HfGeO4 [Cmmm], +1.8% shear strain between [001] and [100] by r²SCAN → total energy per atom referenced to zero strain 2.006 meV atom⁻¹, tangential stress 3.271 GPa
BaSrZr2O6 [Amm2], -1.5% uniaxial strain along [010] by MACE-MPA-0 (machine-learned potential) → total energy per atom referenced to zero strain 2.184 meV atom⁻¹, uniaxial stress (tension positive) -3.092 GPa
In$_{5}$Ga$_{3}$Te$_{8}$ [C2, No. 5], sheared by +2.25% between the [100] and [010] axes by PET-OMAD-S (machine-learned potential) → total energy per atom referenced to zero strain 0.774 meV atom⁻¹, tangential stress 0.375 GPa
Zn$_{6}$SeS$_{2}$Te$_{3}$ [P31m, No. 157], biaxial ε$_{∥}$ = -0.8%, (0001) plane by Stillinger-Weber (force field) → total energy per atom referenced to zero strain 2.050 meV atom⁻¹, average in-plane normal stress (+ tensile, − compressive) -1.655 GPa
HfTaNb4N6 [Pm], -2.4% uniaxial strain along [010] by PET-OMAD-S (machine-learned potential) → total energy per atom referenced to zero strain 7.751 meV atom⁻¹, uniaxial stress (tension positive) -10.12 GPa
BiSbS$_{2}$ [P3m1, No. 156], biaxial ε$_{∥}$ = +2.4%, (0001) plane by PET-OMat-S+D3(BJ) (machine-learned potential) → total energy per atom referenced to zero strain 6.626 meV atom⁻¹, average in-plane normal stress (+ tensile, − compressive) 1.645 GPa
TaNb$_{2}$CN$_{2}$ [C2, No. 5], biaxial ε$_{∥}$ = +1.2%, (100) plane by PET-OMat-S (machine-learned potential) → total energy per atom referenced to zero strain 5.456 meV atom⁻¹, average in-plane normal stress (+ tensile, − compressive) 6.506 GPa
Pt$_{3}$Ni$_{5}$Ge$_{3}$Si$_{5}$ [Pm, No. 6], biaxial ε$_{∥}$ = +0.5%, (001) plane by SevenNet-l3i5 (machine-learned potential) → total energy per atom referenced to zero strain 0.326 meV atom⁻¹, average in-plane normal stress (+ tensile, − compressive) 0.759 GPa
AlSb [F-43m], -1.5% biaxial strain in the (001) plane by GGA-PBEsol → total energy per atom referenced to zero strain 3.367 meV atom⁻¹, average in-plane normal stress (+ tensile, − compressive) -1.284 GPa
Nb4CN3 [P-3m1], -2.4% biaxial strain in the (11-20) plane, other dimensions held by PET-MAD-S 1.6 (machine-learned potential) → total energy per atom referenced to zero strain 26.75 meV atom⁻¹, average in-plane normal stress (+ tensile, − compressive) -17.35 GPa
chalcopyrite CuInSe$_{2}$, (001) plane strained biaxially by +1.5%, remaining dimensions unchanged by r²SCAN → total energy per atom referenced to zero strain 4.304 meV atom⁻¹, average in-plane normal stress (+ tensile, − compressive) 1.817 GPa
B20 RuGe [P213], +2% biaxial strain in the (111) plane by GGA-PBEsol → total energy per atom referenced to zero strain 13.39 meV atom⁻¹, average in-plane normal stress (+ tensile, − compressive) 7.406 GPa
MoSeTe [P-6m2], +2% biaxial strain in the (0001) plane, other dimensions held by PET-OMat-S+D3(BJ) (machine-learned potential) → total energy per atom referenced to zero strain 9.911 meV atom⁻¹, average in-plane normal stress (+ tensile, − compressive) 3.537 GPa
KLaSn$_{2}$O$_{6}$ [P4/mmm, No. 123], biaxial ε$_{∥}$ = +2%, (110) plane by PET-OMat-S (machine-learned potential) → total energy per atom referenced to zero strain 9.232 meV atom⁻¹, average in-plane normal stress (+ tensile, − compressive) 5.160 GPa
H2PbAlO2F3 [P-1], -1.2% biaxial strain in the (001) plane by GGA-PBE → total energy per atom referenced to zero strain 1.065 meV atom⁻¹, average in-plane normal stress (+ tensile, − compressive) -1.167 GPa
ZnGeO$_{3}$ ilmenite, +2% [1$\bar{1}$00] uniaxial strain, lateral dimensions fixed by GGA-PBE → total energy per atom referenced to zero strain 3.716 meV atom⁻¹, uniaxial stress (tension positive) 6.063 GPa
AlGa5Se6, sheet, -1.5% biaxial strain in its plane by PET-MAD-S 1.6+D3(BJ) (machine-learned potential) → total energy per atom referenced to zero strain 4.484 meV atom⁻¹, mean in-plane 2D stress (positive = tensile) -1.629 N/m
TiSn$_{2}$S$_{3}$Se$_{3}$, nanosheet, uniaxial ε = +0.5% along the shortest lattice translation by WC → total energy per atom referenced to zero strain 0.093 meV atom⁻¹, uniaxial stress (tension positive) 0.264 N/m
orthorhombic BaPbO$_{3}$, -1% axial strain in the [100] direction by DFT-LDA → total energy per atom referenced to zero strain 0.863 meV atom⁻¹, uniaxial stress (tension positive) -1.658 GPa
Ge$_{2}$Bi$_{2}$Te$_{5}$ [Cm, No. 8], +2.25% axial strain in the [100] direction by PET-MAD-S 1.6 (machine-learned potential) → total energy per atom referenced to zero strain 2.306 meV atom⁻¹, uniaxial stress (tension positive) 0.990 GPa
HfZrMo$_{4}$N$_{6}$ [P3m1, No. 156], biaxial ε$_{∥}$ = +0.8%, (0001) plane by PET-OMat-S (machine-learned potential) → total energy per atom referenced to zero strain 1.759 meV atom⁻¹, average in-plane normal stress (+ tensile, − compressive) 3.201 GPa
fcc Ir [Fm-3m], +0.75% biaxial strain in the (111) plane by MEAM (force field) → total energy per atom referenced to zero strain 3.948 meV atom⁻¹, average in-plane normal stress (+ tensile, − compressive) 5.839 GPa
GeSb2Se2Te2 [R-3m], -1.5% biaxial strain in the (0001) plane by PET-OMat-S (machine-learned potential) → total energy per atom referenced to zero strain 3.894 meV atom⁻¹, average in-plane normal stress (+ tensile, − compressive) -1.371 GPa
AgCuAl2 [P4mm], +3% uniaxial strain along [100], other dimensions held by PET-OMat-S (machine-learned potential) → total energy per atom referenced to zero strain 5.717 meV atom⁻¹, uniaxial stress (tension positive) 3.719 GPa
Na2CO3 [P63/mmc], +4.5% biaxial strain in the (0001) plane, other dimensions held by GGA-PBE → total energy per atom referenced to zero strain 19.13 meV atom⁻¹, average in-plane normal stress (+ tensile, − compressive) 5.026 GPa
CoPt$_{2}$NiSi$_{4}$ [Pm, No. 6], biaxial ε$_{∥}$ = +4.5%, (001) plane by PET-OMat-S (machine-learned potential) → total energy per atom referenced to zero strain 44.15 meV atom⁻¹, average in-plane normal stress (+ tensile, − compressive) 10.60 GPa
MnTe [P6$_{3}$/mmc, No. 194], +1% axial strain in the [11$\bar{2}$0] direction by MACE-MPA-0 (machine-learned potential) (remark: not the ground state) → total energy per atom referenced to zero strain 0.328 meV atom⁻¹, uniaxial stress (tension positive) 0.438 GPa
In5AlN6 [P3m1], -0.75% biaxial strain in the (0001) plane by GGA-PBE → total energy per atom referenced to zero strain 1.529 meV atom⁻¹, average in-plane normal stress (+ tensile, − compressive) -1.910 GPa
CoPd [R$\bar{3}$m, No. 166], +2.25% axial strain in the [0001] direction by PET-OMat-S (machine-learned potential) → total energy per atom referenced to zero strain 5.383 meV atom⁻¹, uniaxial stress (tension positive) 5.656 GPa
MgZnO2 [R3m], +1.5% biaxial strain in the (0001) plane by rigid-ion Morse (force field) → total energy per atom referenced to zero strain 3.818 meV atom⁻¹, average in-plane normal stress (+ tensile, − compressive) 3.387 GPa
Ga$_{2}$AlPAs$_{2}$ [Imm2, No. 44], +1.2% axial strain in the [001] direction by GGA-PBE → total energy per atom referenced to zero strain 0.776 meV atom⁻¹, uniaxial stress (tension positive) 0.963 GPa
BaSbCl [Cc, No. 9], +1% axial strain in the [010] direction by GGA-PBE → total energy per atom referenced to zero strain 0.119 meV atom⁻¹, uniaxial stress (tension positive) 0.111 GPa